At the PBEsol level, PtNi3Al4 in Pm shows a unit-cell parameter a of 5.064 Å, a lattice parameter b of 3.924 Å, a c lattice constant of 5.341 Å, a density of 7.838 g/cm³, an average nearest-neighbor distance of 2.430 Å and a cell angle beta (conventional cell) of 107.0 °. At the PBE+D3(BJ) level, cubic AuZn3 in Pm-3m shows an E_f of -0.12 eV atom⁻¹. Experimentally, AuZn3 (Pm-3n) has a formation enthalpy of -93.8 kJ/mol (298 K). According to PBEsol, tetragonal Ba2ZrSnO6 in P4/mmm has a density of 6.712 g/cm³, an average nearest-neighbor distance of 2.240 Å, a unit-cell parameter a of 4.168 Å, a c lattice constant of 8.267 Å and a mean distance d_avg of the 12 nearest atoms from the Ba site of 2.939 Å. At the PBEsol level, NiCu2Zn in P4/mmm shows a ρλ figure of merit for basal-plane transport of 9.527 10⁻¹⁶ Ω m² and a ρλ along the c-axis of 18.57 10⁻¹⁶ Ω m².